DFT results

At the DFT (PBEsol) level, tetragonal NiGaSe2 (#115) (P = 3 GPa) shows a near-Fermi-level density of states (DOS, window half-width ≈ 0.2 eV) of 0.611 states/eV per atom and a ⟨v_F⟩ of 3.240 10⁵ m/s. According to WC, hexagonal Ti4HfSiN2 (#187) has a near-Fermi-level density of states (DOS, window half-width ≈ 0.2 eV) of 0.663 states/eV per atom. According to r2SCAN+SOC, hexagonal Zr6SnBi2 (#189) has a near-Fermi-level density of states (DOS, window half-width ≈ 0.2 eV) of 0.380 states/eV per atom. At the DFT-LDA level, NiNb (Pm-3m) shows a near-Fermi-level density of states (DOS, window half-width ≈ 0.2 eV) of 1.373 states/eV per atom and a ⟨v_F⟩ of 3.583 10⁵ m/s. At the r2SCAN-L level, tetragonal TiTa4Re5 (#123) shows a near-Fermi-level density of states (DOS, window half-width ≈ 0.2 eV) of 0.477 states/eV per atom. According to DFT-LDA, GeSiC (P-3m1) has a near-Fermi-level density of states (DOS, window half-width ≈ 0.2 eV) of 0.180 states/eV per atom. At the r2SCAN meta-GGA level, orthorhombic Ni2O3 (#63) shows a near-Fermi-level density of states (DOS, window half-width ≈ 0.2 eV) of 0.185 states/eV per atom and a maximum spin magnetic moment on a single atom of 1.627 μ_B. At the rSCAN level, Pd3Al (Pm-3m) shows a near-Fermi-level density of states (DOS, window half-width ≈ 0.2 eV) of 0.751 states/eV per atom and a ⟨v_F⟩ of 3.668 10⁵ m/s. At the DFT-LDA level, PbCdSe2 (P4/mmm) shows a near-Fermi-level density of states (DOS, window half-width ≈ 0.2 eV) of 0.188 states/eV per atom and a ⟨v_F⟩ of 6.187 10⁵ m/s. At the r2SCAN meta-GGA level, HfCoSi (R-3m) shows a near-Fermi-level density of states (DOS, window half-width ≈ 0.2 eV) of 0.305 states/eV per atom, a Hill shear modulus of 63.42 GPa, a VRH-averaged elastic modulus E of 167.7 GPa, a single-crystal elastic constant C11 of 229.0 GPa, a single-crystal elastic constant C12 of 145.1 GPa and a single-crystal elastic constant C13 of 112.4 GPa. At the DFT (PBEsol) level, tetragonal Ca2CrO4 (#139) ([110], [001] shear strain component = +1.5%) shows a near-Fermi-level density of states (DOS, window half-width ≈ 0.2 eV) of 0.324 states/eV per atom, a spin polarization near E_F of 85.37 %, a maximum spin magnetic moment on a single atom of 1.617 μ_B, an energy relative to the unstrained structure of 0.697 meV atom⁻¹ and a shearing stress of 1.296 GPa. At the DFT-LDA level, rock salt KS shows a near-Fermi-level density of states (DOS, window half-width ≈ 0.2 eV) of 3.546 states/eV per atom and a ⟨v_F⟩ of 1.144 10⁵ m/s. According to BEEF-vdW, orthorhombic Hf2Te (#63) has a near-Fermi-level density of states (DOS, window half-width ≈ 0.2 eV) of 0.622 states/eV per atom. At the r2SCAN+SOC level, tetragonal La2Zn5Ga3 (#115) (remark: doubtful) shows a near-Fermi-level density of states (DOS, window half-width ≈ 0.2 eV) of 0.326 states/eV per atom. At the HISS level, orthorhombic Ba3GeAlSn2 (#44) (-1.5% strain applied along the [100] axis) shows a near-Fermi-level density of states (DOS, window half-width ≈ 0.2 eV) of 0.459 states/eV per atom, an energy relative to the unstrained structure of 1.620 meV atom⁻¹ and an applied uniaxial stress (σ > 0 for tension) of -0.962 GPa. According to rev-vdW-DF2, monoclinic InTeBr (#12) (fixed RhTeBr cell) has a near-Fermi-level density of states (DOS, window half-width ≈ 0.2 eV) of 0.173 states/eV per atom.